Computed values

low-density amorphous structure of InGaZnO₄ at 4.75 grams per cubic centimetre, O atom (bonded to 1 In, 1 Ga and 1 Zn; 3.17 Å from the defect) at an O vacancy (charge +2; the missing O was bonded to 1 In and 2 Ga; nearest metals In at 2.5 Å, Ga at 2.6 Å, Ga at 2.8 Å, Zn at 3.3 Å and Zn at 3.3 Å)
functional: r2SCAN
remark: such values missed their lab check; a learned potential made the glass
quadrupole coupling C_Q of ¹⁷O: 5.81 MHz
field-gradient asymmetry η: 0.32